Simulation summary

HSE06-D3(BJ)//r2SCAN+rVV10 with a ωB97M-V cluster correction gives the etch step (*O)2SiF2 + COF2(g) → (*O)SiF3 + *OCOF (COF2 breaking the Si-O back bond) on hydroxylated α-quartz SiO2(0001) (9.7 geminal silanols/nm²) (simulation box with 1.44 nm² in-plane area) (remark: not checked against measurements) an energy of adsorption before reaction (negative = favourable) of -0.36 eV and an energy change on forming the product from the separated reactants of 0.75 eV.
HSE06-D3(BJ)//r2SCAN+rVV10 predicts that the etch step (*Si)SiF3 + H2O(g) → *SiH + SiF3(OH)(g) (H2O breaking the last Si-Si back bond; once the site has reacted with 2 F2) on silicon (100) surface in the 2×1 reconstruction with one fluorine atom at each end of every dimer (simulation box with 1.18 nm² in-plane area) (remark: not checked against measurements) has an energy of adsorption before reaction (negative = favourable) of -0.32 eV.